First-principles data

CHGNet 0.3.0 (machine-learned potential) run on ordered ZnS0.5Te0.5 (space group No. 156) finished: minimum optical phonon frequency ω_min at the Γ point (imaginary modes negative) = 29.83 cm^-1
r2SCAN run on K2SeI4 (space group No. 139), +3.38% shear strain between [001] and [110] finished: minimum optical phonon frequency ω_min at the Γ point (imaginary modes negative) = 30.39 cm^-1, average high-frequency dielectric constant = 4.077, mean long-wavelength refractive index = 2.019